crystal & system & method & remark & √(C$_{33}$^D/ρ) [km/s] \\
\hline
wurtzite-type Al$_{0.83}$Sc$_{0.17}$N with lanthanum substituted on 16.7% of the cation sites & σ = 0, single SQS configuration, Al$_{32}$Sc$_{8}$La$_{8}$N$_{48}$ & r2SCAN+rVV10 & - & 7.90 \\
wurtzite AlN with Lu on 8.33% of the cation sites & stress-free, one quasi-random Al44Lu4N48 cell & r2SCAN+rVV10 & - & 9.41 \\
wurtzite AlN doped with Zr (6.25% of cation sites), charge-compensated by cation vacancies (2.08% of cation sites) & (0001) thin film under +3% biaxial strain, one quasirandom Al$_{44}$Zr$_{3}$N$_{48}$ supercell & GGA-PBEsol & not checked against measurements & 9.11 \\
w-AlN with 12.5% of the cation sites occupied by Mg and 12.5% by Zr (dopants filling adjacent c-planes in sequence) & no applied stress or strain, modeled with an Al$_{36}$Mg$_{6}$Zr$_{6}$N$_{48}$ cell & GGA-PBEsol & - & 9.33 \\
wurtzite-type AlN with lutetium substituted on 33.3% of the cation sites & (0001) thin film under -2% biaxial strain, one quasirandom Al$_{32}$Lu$_{16}$N$_{48}$ supercell & r2SCAN+rVV10 & not checked against measurements & 6.85 \\
wurtzite-type GaN with antimony substituted on 8.33% of the cation sites & σ = 0, single SQS configuration, Ga$_{44}$Sb$_{4}$N$_{48}$ & r2SCAN meta-GGA & not checked against measurements & 7.51 \\
wurtzite-type Al$_{0.75}$Sc$_{0.25}$N with yttrium substituted on 8.33% of the cation sites & (0001) thin film under 0% biaxial strain, one quasirandom Al$_{32}$Sc$_{12}$Y$_{4}$N$_{48}$ supercell & r2SCAN+rVV10 & not checked against measurements & 8.72 \\
AlN in the wurtzite structure with 4.17% C and 4.17% O anion substitution & no applied stress or strain, modeled with an Al$_{48}$C$_{2}$N$_{44}$O$_{2}$ cell & r2SCAN meta-GGA & - & 10.99 \\